Simulation summary

## bare Ru(0001), reaction [C5H14NSi]* + SiH2(NEt2)2 → NEt2* + [C5H14NSi]SiH2(NEt2)* (SiH2(NEt2)2 = bis(diethylamino)silane) at a full inhibitor layer of (dimethylamino)trimethylsilane (bound by SiMe3(NMe2) → SiC5H14N* + ½ H2; 1.9 per nm²), 1.57 nm² cell, gas at 10 Pa
transition-state theory on r2SCAN+rVV10 results
remark: not checked against measurements; from a constrained structure, not a true saddle; with estimated vibrations
log₁₀ of the Arrhenius prefactor for the surface reaction starting from the adsorbed state, in s⁻¹, at 250 °C: 11.4
log10[k(250 °C)/s⁻¹] for the adsorbed precursor state reacting: -21.1

## interfacial Ti in the Cu(111)/N-TaN(0001) coincidence interface (N-terminated TaN, WC structure type), site of lowest segregation energy, one solute atom per 0.66 nm², near-coincidence match of 4:3 surface cells, in-plane rotation 30°, misfit accommodated by straining TaN -0.6% and -0.6%
DFT-r2SCAN results
remark: an idealized interface, with no sites tried inside the TaN; the two sides sheared, so it depends on the coverage
minimum Ti-N distance from the solute: 1.93 Å
minimum Ti-Cu distance from the solute: 2.54 Å
Bader partial charge of the Ti impurity atom: 1.71 e
Hirshfeld magnetic moment on the Ti solute atom: 0.00 μ_B
Voronoi cell volume of the Ti solute: 10.8 Å³

## In-Ga-Zn oxide (amorphous, 3:2:1 metal atomic ratio), O atom (of a hydroxyl; neighbours Ga at 1.91 Å (which has 5 O), In at 2.24 Å (6 O); H at 0.967 Å; 0.97 Å from the defect) at an O vacancy holding two H (charge +2; as one H on metal and a hydroxyl; the missing O was bonded to 2 In and 1 Zn; nearest metals In at 1.9 Å, Zn at 2.3 Å, In at 2.6 Å, Ga at 2.9 Å and Ga at 3.3 Å)
HSE06 ΔSCF on r2SCAN geometries results
remark: a learned potential made the glass; without the cell's charged background, about 0.2 eV higher per unit of positive charge
O 1s core-level binding energy shift relative to the O average in the defect-free film: 2.01 eV

## gas-phase dissociative ionization e⁻ + Si(OMe)(OEt) → Si(OEt)⁺ + OCH3 + 2 e⁻
CCSD(T)//ωB97X-D3(BJ) results
remark: not checked against measurements
0 K thermochemical threshold energy: 10.90 eV

## second intermediate in the aqueous cleavage of the Si-O bond of Si(OSiH3)F2-OSiH3 (a cluster model of SiO2) by acid hydrolysis with H3O⁺, 3 further explicit waters, etchant at 1 mol/L, associative path; at this point: adduct
B3LYP-D4/C-PCM results
length of the Si–O bond to the leaving group: 1.866 Å

## F interstitial in amorphous Ga-Zn-O (Ga:Zn = 2:1), fluoride when the charge is -1, F bridging Zn, Ga and Ga at 1.98, 2.21 and 2.24 Å respectively, Fermi level at the CB minimum, chemical potential set by ½F2
DFT-HSE06 results
remark: a learned potential made the glass; not checked against measurements; one site in one model; includes a lasting rearrangement of the glass
E_form, charge state -1: -3.46 eV

## amorphous TiO2 network, one Ne atom, saddle-point configuration at one amorphous cell's Ti4O4 ring bottleneck, nearest atom 0.99 Å from the center in the gas-free matrix, minimum penetrant–matrix distance Ne–O 2.19 Å
r2SCAN+rVV10 results
remark: a learned potential made the glass; bonds of the glass change
harmonic vibrational frequency of the guest's highest mode with the glass atoms frozen: 410 cm^-1
2nd highest guest harmonic frequency in the frozen-host approximation: 310 cm^-1

## Si(100)-(2×1) surface with one NH2 and one H per dimer (all NH2 on the same side of the dimer row), etch step (*Si)2(*SiH)Si(NH2) + HF(g) → (*Si)(*SiH)SiF(NH2) + *SiH (HF breaking the Si-Si back bond), 1.18 nm² supercell
transition-state theory on rev-vdW-DF2//r2SCAN+rVV10 results
remark: r2SCAN+rVV10 missed its lab check on barriers
log₁₀[r(1 Torr, 250 °C)/s⁻¹] for reaction from the gas phase (r per free site): -4.8
log₁₀[r(1 Torr, 600 °C)/s⁻¹] for reaction from the gas phase (r per free site): -1.6
log10 of the elementary-step rate constant in s⁻¹ from the adsorbed state at T = 25 °C: -12.8
log10 of the elementary-step rate constant in s⁻¹ from the adsorbed state at T = 250 °C: -1.6
log10 of the elementary-step rate constant in s⁻¹ from the adsorbed state at T = 600 °C: 4.5

## monoclinic gallium oxide, substitutional Al impurity at the Ga site, neutral defect on the tetrahedral Ga site, concentration 1 × 10²⁰ cm⁻³, directionally averaged
HSE06 (partly with r2SCAN force constants) + T-matrix and Boltzmann transport results
remark: the same calculation in r2SCAN missed its lab check
LTC at 300 K with a 20 nm boundary MFP: 5.40 W/m·K
LTC at 300 K with a 100 nm boundary MFP: 8.65 W/m·K
LTC at 300 K with a 1000 nm boundary MFP: 13.0 W/m·K

## pair of neutral K and Ir atoms in vacuum, interaction energy as a fraction of the bare internuclear repulsion, lowest state identified
scalar-relativistic r2SCAN results
remark: not checked against measurements
Coulomb screening factor for atoms 0.3 Å apart: 0.120
Coulomb screening factor for atoms 0.35 Å apart: 0.0935
Coulomb screening factor for atoms 0.4 Å apart: 0.0737
Coulomb screening factor for atoms 0.45 Å apart: 0.0584
Coulomb screening factor for atoms 0.5 Å apart: 0.0468
Coulomb screening factor for atoms 0.6 Å apart: 0.0312

## gaseous CoCl2(OMe2)⁺, quintet, cation of: dichloro(dimethyl ether)cobalt
ωB97X-D3(BJ) results
Co–Cl distance (center to ligand): 2.044 Å
d(Co–O): 1.908 Å
∠Cl–Co–Cl: 124 deg
Cl–Co–O angle: 118 deg

## a-InGaZnO4 at a low density of 5.24 g/cm³, O atom (neighbours Ga at 1.89 Å (which has 4 O), Ga at 2.00 Å (3 O), In at 2.16 Å (5 O); 2.86 Å from the defect) at an O vacancy (charge 0; the missing O was bonded to 1 Ga and 2 Zn; nearest metals Ga at 1.4 Å, Zn at 1.6 Å, Zn at 2.4 Å, Zn at 3.2 Å and In at 3.5 Å)
r2SCAN with half a core hole results
remark: such values missed their lab check; a learned potential made the glass
O K-edge onset energy relative to that of the same atom in the defect-free cell: -0.82 eV
O K-edge XAS spectral centroid relative to that of the same atom in the absence of the defect: -0.20 eV

## O in-diffusion saddle point for the mixed Al–Rh termination of RhAl(110), the most weakly bound atom of an adsorbed layer of 5.3 O atoms/nm² (4 per cell), with the others left on the surface, between its most stable site up to 2.15 Å deep and that 2.15 to 4.3 Å deep
rev-vdW-DF2 results
vibrational wavenumber of O in the frozen host (lower of two modes normal to the path): 367 cm^-1
ν_⊥(O) (higher of two modes perpendicular to the path, fixed host): 749 cm^-1

## chd adsorbed on Si-terminated hexagonal MoSi2(10-11), chd: 1,3-cyclohexadiene
optB88-vdW//rev-vdW-DF2 results
remark: the same calculation in rev-vdW-DF2 missed its lab check on binding energies
Gibbs adsorption energy within the harmonic approximation at 200 °C and 10 Pa: -0.09 eV
Gibbs adsorption energy within the harmonic approximation at 300 °C and 10 Pa: 0.19 eV
Gibbs adsorption energy within the harmonic approximation at 400 °C and 10 Pa: 0.46 eV

## dinickel silicide (space group #62), (001) slab, outer planes as cut: Ni/Si/Ni/Ni at depths of 0.0/0.6/1.0/1.9 Å, axes: 5.0 × 3.7 × 7.0 Å
optB88-vdW//rev-vdW-DF2 results
remark: not checked against measurements
surface formation energy: 2.0 J/m²

## gas-phase oxidative addition Ru(tmm)(CO)2 + HI → RuH(tmm)I(CO)2, tmm: trimethylenemethane
ωB97M-V//ωB97X-D3(BJ) results
Eckart κ(T) at T = 100 °C for the highest TS of the reaction on the singlet surface: 1
Eckart κ(T) at T = 200 °C for the highest TS of the reaction on the singlet surface: 1
Eckart κ(T) at T = 300 °C for the highest TS of the reaction on the singlet surface: 1
Eckart κ(T) at T = 400 °C for the highest TS of the reaction on the singlet surface: 1